Simulation summary

1. KLiPaTe3 (No. 63): r²SCAN+rVV10 mean electron effective mass 5.90 electron masses
2. C5H4ClNO2 (No. 14): r²SCAN+rVV10 mean electron effective mass 1.70 electron masses
3. IrSiSe (No. 14): r2SCAN mean electron effective mass 0.50 electron masses
4. Ce2O(CN2)2 (C2/c): r2SCAN mean electron effective mass 23.00 electron masses
5. CsMn2F6 (No. 74): r²SCAN+U mean electron effective mass 0.96 electron masses
6. Ba2Cd2As3 (No. 12): r²SCAN+rVV10 mean electron effective mass 0.30 electron masses
7. LaInMo2O8 (P-3m1): r²SCAN+U mean electron effective mass 1.70 electron masses
8. Cs3SiS3 (C2/m): r²SCAN+rVV10 mean electron effective mass 0.78 electron masses
9. brianite (Na2CaMg(PO4)2): r2SCAN mean electron effective mass 0.49 electron masses
10. C7H3Cl2NO (No. 2): r²SCAN+rVV10 mean electron effective mass 2.50 electron masses
11. MgCd3Te4 (No. 215): r²SCAN+rVV10 mean electron effective mass 0.13 electron masses
12. RbBiZnO3 (No. 11): r2SCAN mean electron effective mass 0.75 electron masses
13. CdZn3Al8S16 (No. 160): r2SCAN mean electron effective mass 0.46 electron masses
14. Rb2HfBrCl5 (No. 107): r²SCAN+rVV10 mean electron effective mass 1.80 electron masses
15. Rb14Ba2O9 (No. 147): r²SCAN+rVV10 mean electron effective mass 0.43 electron masses
16. C16H16F3NO4 (P-1): r²SCAN+rVV10 mean electron effective mass 9.20 electron masses